DFT results

formula	symmetry	system	theory	remark	total magnetic moment per cell [μB]	largest local magnetic moment (spin contribution) [μB]
Mg3Al2N4	C2/c	neutral Mg vacancy (6-fold site), 36-atom cell	rVV10	doubtful: the moment doesn't fit the electron count, so bands are partly filled on this k-mesh	0.743	0.093
tantala (Ta2O5)	Cmmm	N_O center (site 3 of 3), +0.8% equibiaxial strain parallel to (001), N doping level 5%	DFT-PBEsol	-	1	0.501
3C-silicon carbide	F-43m	P_C center, 1 of 16 replaced	PBE0	doubtful	0.250	0.004
GeSi3O8	P2/m	Va_Ge× center, 48 atoms per supercell	DFT-PBE	doubtful: the moment doesn't fit the electron count, so bands are partly filled on this k-mesh	3.029	0.290
Ga8Te4Se3S	P3m1	Zn_Ga center (site 7 of 8), Zn doping level: 3.12%	PBE+D3(BJ)	doubtful	0.001	0.000
tetracalcium trialuminate (Ca4Al6O13)	I-43m	N_O center (3-fold site), N doping level: 7.69%	DFT-PBE	-	0.999	0.541
Nb4Ag2O11	R3c	Cl_O center (site 5 of 5), 1 of 22 replaced	DFT-PBEsol	doubtful	0.472	0.092
ZnCdO2	P3m1	F_i× center, 36 atoms per supercell	DFT (LDA)	doubtful	0.064	0.004
Li4PH	C2/c	C_P center, 1 of 4 replaced	DFT (LDA)	-	1	0.427
Ga3InN4	P6_3mc	N_i× center, 48 atoms per supercell	r2SCAN+rVV10	-	1	0.247
aluminum oxide (Al2O3)	R-3	Zn_Al center (site 1 of 3), 1 of 16 replaced	DFT-PBE	-	1	0.123
Mg3PAs	Pmm2	Va_As× center, 30 atoms per supercell	DFT-PBEsol	doubtful	0.331	0.012